Computed values

PBEsol predicts that a (110)-cut slab of PdCu4Zn5 (about 8 Å thick, with Al for the outermost Zn) has a work function of 4.76 eV.
HSE06 predicts that the (100) surface of PdPtGe (I-4m2) (4.0 Å film) has a work function of 5.02 eV.
HSE06 gives a Cu2AsSe2S(010) slab (Cmc21) (3.7 Å film) a work function of 5.87 eV.
r2SCAN gives the (100) surface of Co4Pt3 (I4/mmm) (4.0 Å film) a work function of 4.62 eV.
r²SCAN+D3(BJ) gives a SrCaAg(001) slab (C2/m) (14.5 Å film) a work function of 2.71 eV.
HISS gives an Y2CuO4(110) slab (Cmce) (4.9 Å film) a work function of 4.34 eV.
HSE06 predicts that a (100)-cut slab of Ag8Cu (about 9 Å thick ({731} on the underlying cubic axes), with Pd for the outermost Ag) has a work function of 4.42 eV.
LDA predicts that a Sr6N2OF3(010) slab (C2/m) (11.1 Å film) has a work function of 2.83 eV.